First-principles data

rhombohedral BaHfH<sub>6</sub> (space group R-3m, #166), pressurized to 1.5 GPa
functional: DFT (PBE)
lattice constant a: 3.579 Å
lattice constant c: 19.57 Å
density: 7.384 g/cm³
mean distance to the nearest neighbour: 2.033 Å
shortest distance from Hf to its first shell of neighbours: 1.956 Å
longest distance from Hf to its first shell of neighbours: 2.168 Å

rhombohedral TaNbMo<sub>3</sub> (space group R3m, #160), +1.2% strain applied along the [1-100] axis
functional: DFT (PBE)
lattice constant a: 4.575 Å
lattice constant c: 13.94 Å
density: 11.15 g/cm³
mean distance to the nearest neighbour: 2.745 Å
shortest distance from Ta to its first shell of neighbours: 2.770 Å
longest distance from Ta to its first shell of neighbours: 3.219 Å

monoclinic ZrTiN<sub>2</sub>O (space group Cm, #8), -0.8% strain applied along the [100] axis
functional: DFT (PBEsol)
lattice constant a: 13.01 Å
lattice constant b: 3.189 Å
lattice constant c: 8.001 Å
density: 5.624 g/cm³
mean distance to the nearest neighbour: 2.029 Å
shortest distance from Zr to its first shell of neighbours: 2.095 Å

orthorhombic TaPtAl<sub>2</sub> (space group Pmc2<sub>1</sub>, #26), +2% strain applied along the [001] axis
functional: DFT (PBEsol)
lattice constant a: 4.505 Å
lattice constant b: 5.626 Å
lattice constant c: 4.959 Å
density: 11.36 g/cm³
mean distance to the nearest neighbour: 2.714 Å
shortest distance from Ta to its first shell of neighbours: 2.752 Å